At the HSE level, a (110)-oriented film of CoIr2 (about 9 Å thick ({100} on the underlying cubic axes), with Rh for the outermost Co) (remark: doubtful) shows a work function φ of 5.4 eV. According to r2SCAN+SOC, the (100) surface of TiIrAl2 (space group I-4m2) (7.8 Å film) has a work function φ of 4.4 eV. At the GGA-PBEsol level, Cu2Ag7 (100) (space group P-1) (4.8 Å film) (remark: doubtful: a label or description may not fit the structure that was computed) shows a work function φ of 4.3 eV. At the GGA-PBEsol level, NbTa2ZrN4 (11-20) (space group P-6m2) (7.5 Å film) shows a work function φ of 4.0 eV. At the N12 level, the (010) surface of PdZn5 (space group Cmmm) (11.5 Å film) shows a work function φ of 4.0 eV. According to HSE, AlMo (001) (space group Fd-3m) (6.2 Å film) has a work function φ of 3.9 eV. According to r2SCAN+rVV10, Al2ZnCu3 (001) (space group Imma) (18.8 Å film) (remark: doubtful) has a work function φ of 4.8 eV. At the DFT-LDA level, Al3Cu2CoZrSc2 (010) (space group Amm2) (5.7 Å film) shows a work function φ of 3.4 eV.